DFT results

Ti$_4$Al (space group Imma, orthorhombic) was studied in mBEEF, where its density of states within about 0.2 eV of the Fermi level equals 1.134 states/eV per atom.
the Pt$_3$S$_4$Te$_2$ (010) surface (space group C2/m, monoclinic) (11.3 Å thick film) was studied in DFT-PBEsol, where its density of states within about 0.2 eV of the Fermi level equals 0.426 states/eV per atom.
the Ta$_5$Mn$_4$Fe (110) surface (space group P4/mmm, tetragonal) (4.3 Å thick film) was studied in DFT-HSE06, where its density of states within about 0.2 eV of the Fermi level equals 0.570 states/eV per atom and its largest spin moment on one atom equals 3.165 μB.
Within r²SCAN+rVV10, Sn$_2$AsTe (space group R3m, rhombohedral) is found to have a density of states within about 0.2 eV of the Fermi level of 0.496 states/eV per atom and a mean Fermi velocity of 5.968 10⁵ m/s.
the Au$_9$Sn (010) surface (space group C2/m, monoclinic) (8.3 Å thick film) was studied in DFT-PBEsol, where its density of states within about 0.2 eV of the Fermi level equals 0.346 states/eV per atom.
A (100)-oriented film of PtPdZn$_4$ (thickness ≈ 8 Å, indices referred to the ordered cell, Ag substituted for the outermost Zn) was studied in DFT-HSE06, where its density of states within about 0.2 eV of the Fermi level equals 0.232 states/eV per atom.
Within MS0, a (110)-oriented film of CaLaS$_2$ (parent-cubic {100} orientation, thickness of about 12 Å, with replacement of the outermost calcium by lead) is found to have a density of states within about 0.2 eV of the Fermi level of 0.455 states/eV per atom.
the SrAg$_3$Ga$_2$ (110) surface (space group C2/m, monoclinic) (8.2 Å thick film) was studied in DFT-r2SCAN, where its density of states within about 0.2 eV of the Fermi level equals 0.516 states/eV per atom.